crystal & symmetry & system & theory & remark & result \\
\hline
ZrHfO4 & #7 & nitrogen–gallium complex (NO–GaHf), ferroelectric orthorhombic phase with alternating (001) planes of Hf and Zr, q = -2, at the O site neighboring 2 Hf at 2.12–2.24 Å and 2 Zr at 2.15–2.26 Å & r2SCAN meta-GGA & such values missed their lab check, which had only other elements & initial-state Zr 3d binding-energy shift from the perfect crystal (one atom 2.6 Å from the defect's centre) -0.68 eV; initial-state Zr 3d binding-energy shift from the perfect crystal (one atom 2.8 Å from the defect's centre) -0.51 eV; initial-state Zr 3d binding-energy shift from the perfect crystal (one atom 3.8 Å from the defect's centre) -0.45 eV; initial-state Zr 3d binding-energy shift from the perfect crystal (one atom 4.0 Å from the defect's centre) -0.43 eV \\
monoclinic ZrO2 & P21/c & F on O's site next to interstitial H, charge 0, on the O site with 3 Zr at 2.05 to 2.16 Å & r2SCAN meta-GGA & such values missed their lab check, which had only other elements & initial-state Zr 3d binding-energy shift from the perfect crystal (one atom 5.3 Å from the defect's centre) -0.15 eV \\